DFT results

Calculations on the (001) face of NRh$_2$Zr$_6$ (#12) (terminated by Zr over Rh) with r2SCAN yield a scalar surface stress ½ Tr f (positive if tensile) of 0.1 N/m.

With r2SCAN, we obtain for the (100) face of dimolybdenum carbide (#58) (terminated by half a layer of C over 2 Mo) a scalar surface stress ½ Tr f (positive if tensile) of 1.4 N/m.

Calculations on the (10-10) surface of CsNiCl3 (P63/mmc) (ending in Cs over Cl) with r2SCAN+U+rVV10 yield a scalar surface stress ½ Tr f (positive if tensile) of 0.1 N/m.

With r2SCAN, we obtain for the (11-20) surface of ZnMnS2 (P3m1) (ending in ZnMnS2 over ZnMnS2) a scalar surface stress ½ Tr f (positive if tensile) of 0.2 N/m.

Calculations on the (0001) face of Ca$_3$GeN$_3$ (#148) (terminated by 3 Ca over GeN$_3$) with r2SCAN yield a scalar surface stress ½ Tr f (positive if tensile) of -0.5 N/m.

With r2SCAN, we obtain for the (010) face of zeta-Fe2N-type tungsten semicarbide (terminated by W$_2$C over W$_2$C) a scalar surface stress ½ Tr f (positive if tensile) of -0.1 N/m.

With r2SCAN+rVV10, we obtain for the (100) face of CdCu$_2$GeSe$_2$Te$_2$ (#5) (terminated by half a layer of Cu over TeSe) a scalar surface stress ½ Tr f (positive if tensile) of 0.2 N/m.

With r2SCAN, we obtain for the (001) face of Ag$_6$GeO$_8$S (#141) (terminated by half a layer of Ag over 2 O) a scalar surface stress ½ Tr f (positive if tensile) of -0.8 N/m.

With r2SCAN, we obtain for the (001) surface of Cu3VO4 (I-42m) (ending in half a plane of Cu over 2 O) a scalar surface stress ½ Tr f (positive if tensile) of -1.1 N/m.

With r2SCAN, we obtain for the (110) face of NaCl-type holmium monoselenide (terminated by HoSe over HoSe) a scalar surface stress ½ Tr f (positive if tensile) of 1.3 N/m.

Calculations on the (110) face of bcc calcium (terminated by Ca over Ca) with r2SCAN yield a scalar surface stress ½ Tr f (positive if tensile) of -0.1 N/m.

Calculations on the (100) face of HoSe$_2$ (#129) (terminated by half a layer of HoSe$_2$ over HoSe$_2$) with r2SCAN yield a scalar surface stress ½ Tr f (positive if tensile) of 0.9 N/m.